Computed values

1. F-terminated Si(100)-(2×1) (one F per dimer atom), surface Si atom (bonded to F and 3 Si, and to N of the adsorbate; 1.2 Å below the adsorbate-free surface's top heavy atom) beside intact adsorbed pyridine, adsorption density 0.85 nm⁻²: HSE06 ΔSCF on r2SCAN+rVV10 geometries (remark: at best metastable, as a reacted form is lower) binding energy E<sub>b</sub> of the silicon 2p3/2 level with respect to the vacuum level of the surface without adsorbates (calibrated to one measured line) 107.20 eV, Si 2p3/2 chemical shift referenced to the substrate's own Si 2p3/2 line 1.48 eV
2. amorphous SiO<sub>2</sub> after drying, with 1.4 free OH/nm² and exposed, strained Si centers, surface Si atom (bonded to 3 O, and to F of the adsorbate; 0.9 Å below the adsorbate-free surface's top heavy atom) beside reacted NF3 (split into FNO (with O from the slab, with no bond to the surface) and 2 × F (on Si)), adsorption density 0.69 nm⁻²: PBEsol ΔSCF on r2SCAN+rVV10 geometries (remark: its lab check passed, but had no case like this; one small patch, and a learned potential made the glass; the surface is metastable, as it has a lower form; other products may be lower) binding energy E<sub>b</sub> of the silicon 2p3/2 level with respect to the vacuum level of the surface without adsorbates (calibrated to one measured line) 108.91 eV, Si 2p3/2 chemical shift referenced to the substrate's own Si 2p3/2 line 0.34 eV
3. amorphous Si<sub>3</sub>N<sub>4</sub> bearing 4.3 NH<sub>2</sub> groups and 4.3 NH groups per square nanometer, surface Si atom (bonded to 3 N, and to C of the adsorbate; 2.4 Å below the adsorbate-free surface's top heavy atom) beside reacted CO (inserted into a surface Si-N bond), adsorption density 0.86 nm⁻²: r2SCAN ΔSCF on r2SCAN+rVV10 geometries (remark: its lab check passed, but had no case like this; one small patch, and a learned potential made the glass; the surface is metastable, as it has a lower form; other products may be lower) binding energy E<sub>b</sub> of the silicon 2p3/2 level with respect to the vacuum level of the surface without adsorbates (calibrated to one measured line) 104.74 eV, Si 2p3/2 chemical shift referenced to the substrate's own Si 2p3/2 line -0.49 eV, initial-state contribution to the substrate-referenced silicon 2p3/2 binding-energy shift -0.53 eV, relaxation contribution to the Si 2p3/2 chemical shift with respect to the substrate peak 0.04 eV
4. pristine NiSi(010) in the Pnma setting with b as the smallest lattice parameter, surface Si atom (bonded to 4 Ni and Si, and to Cl of the adsorbate; level with the adsorbate-free surface's top heavy atom; one of 2 alike) beside intact adsorbed TiCl4, adsorption density 0.89 nm⁻²: PBEsol ΔSCF on r2SCAN+rVV10 geometries (remark: its lab check passed, but had no case like this; the thin slab distorts; the surface is metastable, as it has a lower form; may be in another magnetic state; at best metastable, as a reacted form is lower) silicon 2p3/2 electron binding energy below the Fermi level after calibration against a single experimental peak 100.04 eV, Si 2p3/2 chemical shift referenced to the substrate's own Si 2p3/2 line 0.28 eV
5. bare CoSi<sub>2</sub>(111) slab whose topmost trilayer is Si–Co–Si, surface Si atom (bonded to 3 Co and 2 Si, and to N of the adsorbate; 0.1 Å above the adsorbate-free surface's top heavy atom; one of 2 alike) beside intact adsorbed Zr(NEtMe)4, adsorption density 0.91 nm⁻²: r2SCAN ΔSCF on r2SCAN+rVV10 geometries (remark: its lab check passed, but had no case like this) silicon 2p3/2 electron binding energy below the Fermi level after calibration against a single experimental peak 99.38 eV, Si 2p3/2 chemical shift referenced to the substrate's own Si 2p3/2 line -0.01 eV, initial-state contribution to the substrate-referenced silicon 2p3/2 binding-energy shift -0.05 eV, relaxation contribution to the Si 2p3/2 chemical shift with respect to the substrate peak 0.04 eV
6. gaseous tris(dimethylamino)silane (SiH(NMe2)3), Si atom (bonded to H and 3 N), free molecule: RPBE ΔSCF on r2SCAN+rVV10 geometries Si 2p3/2 core ionization energy (vacuum-level reference, calibrated using one measured peak) 106.06 eV, shift in Si 2p3/2 core ionisation energy relative to silicon attached to 4 H in SiH<sub>4</sub> gas -1.04 eV
7. clean Ru(0001), Si atom (bonded to O and 3 C) of intact adsorbed SiMe3(OEt), adsorption density 0.99 nm⁻²: PBEsol ΔSCF on r2SCAN+rVV10 geometries (remark: its lab check passed, but had no case like this; at best metastable, as a reacted form is lower; the hole is probably overscreened in this small cell) silicon 2p3/2 electron binding energy below the Fermi level after calibration against a single experimental peak 101.17 eV
8. bare Si<sub>0.5</sub>Ge<sub>0.5</sub>(100) in the p(2×2) buckled-dimer reconstruction, surface Si atom (bonded to Si and 2 Ge, and to Cl of the adsorbate; 0.5 Å below the adsorbate-free surface's top heavy atom) beside reacted SiMe3Cl (split into C3H9Si (on Ge) and Cl (on Si)), adsorption density 0.82 nm⁻²: PBEsol ΔSCF on r2SCAN+rVV10 geometries (remark: its lab check passed, but had no case like this; one random arrangement of the alloy; other products may be lower) binding energy E<sub>b</sub> of the silicon 2p3/2 level with respect to the vacuum level of the surface without adsorbates (calibrated to one measured line) 105.00 eV, Si 2p3/2 chemical shift referenced to the substrate's own Si 2p3/2 line 0.71 eV
9. a-Al<sub>2</sub>O<sub>3</sub> (7.2 OH/nm²), Si atom (bonded to 4 I, and to O of the surface) of intact adsorbed SiI4, adsorption density 0.90 nm⁻²: r2SCAN ΔSCF on r2SCAN+rVV10 geometries (remark: its lab check passed, but had no case like this; one small patch, and a learned potential made the glass; the surface is metastable, as it has a lower form; at best metastable, as a reacted form is lower) binding energy E<sub>b</sub> of the silicon 2p3/2 level with respect to the vacuum level of the surface without adsorbates (calibrated to one measured line) 107.10 eV
10. gaseous trisilylamine (SiH3(NSi2H6)), Si atom (bonded to 3 H and N; one of 3 alike), free molecule: r2SCAN ΔSCF on r2SCAN+rVV10 geometries Si 2p3/2 core ionization energy (vacuum-level reference, calibrated using one measured peak) 107.16 eV, shift in Si 2p3/2 core ionisation energy relative to silicon attached to 4 H in SiH<sub>4</sub> gas 0.06 eV, initial-state term of ΔE<sub>B</sub>(Si 2p3/2) relative to Si attached to 4 H in SiH<sub>4</sub> gas 0.44 eV, Si 2p3/2 final-state shift (screening part only) vs. Si bonded to 4 H in SiH<sub>4</sub>(g) -0.38 eV
11. (0001) face of SiC (4H polytype) in which every outermost silicon atom carries one hydrogen atom, surface Si atom (bonded to 3 C, and to O of the adsorbate; level with the adsorbate-free surface's top heavy atom; one of 2 alike) beside reacted O3 (split into OH (with H from the slab, on Si) and HO2 (with H from the slab, on Si)), adsorption density 1.02 nm⁻²: PBEsol ΔSCF on r2SCAN+rVV10 geometries (remark: other products may be lower) binding energy E<sub>b</sub> of the silicon 2p3/2 level with respect to the vacuum level of the surface without adsorbates (calibrated to one measured line) 105.83 eV, Si 2p3/2 chemical shift referenced to the substrate's own Si 2p3/2 line 0.25 eV
12. a-InGaZnO<sub>4</sub> (6.9 OH/nm²), Si atom (bonded to 2 H and 2 I, and to O of the surface) of intact adsorbed SiH2I2, adsorption density 0.86 nm⁻²: r2SCAN ΔSCF on r2SCAN+rVV10 geometries (remark: its lab check passed, but had no case like this; one small patch, and a learned potential made the glass; the surface is metastable, as it has a lower form; at best metastable, as a reacted form is lower) binding energy E<sub>b</sub> of the silicon 2p3/2 level with respect to the vacuum level of the surface without adsorbates (calibrated to one measured line) 107.01 eV